| Crystal | System | Functional | Remark | Result |
|---|---|---|---|---|
| O vacancy with added NH near the interface of Al2O3 on As-terminated In0.5Ga0.5As(001) | 1.0 Å into the amorphous Al2O3 from interface 1, the upper As-terminated (001) face of In0.5Ga0.5As against Al2O3 | HISS | one site in one model; includes a wider rearrangement of the stack; not checked against measurements | ΔE of passivation with N2 and H2 molecular references at EF = E_midgap(In0.5Ga0.5As), negative = exothermic -2.33 eV; passivation reaction energy (negative if exothermic) from NH3, releasing H2 (Fermi level at mid-gap of In0.5Ga0.5As) -1.10 eV |
| an O vacancy with added NH near the interface of amorphous HfO2 on amorphous InGaZn4O7 | 0.6 Å into the amorphous InGaZn4O7 from interface 1 | HSE06 | one site in one model; a nearby site is lower; a lower state of another sort isn't counted; includes a wider rearrangement of the stack; a lower structure may be missing; the passivant doesn't stay bonded at the defect; an unsure charge correction; its depth differs with its charge; not checked against measurements | reaction energy of passivation referenced to N2 and H2 molecules (exothermic < 0), Fermi level at amorphous InGaZn4O7 mid-gap -1.98 eV; E_pass for NH3 passivation with H2 evolution, negative if exothermic, EF = midgap of amorphous InGaZn4O7 -0.87 eV |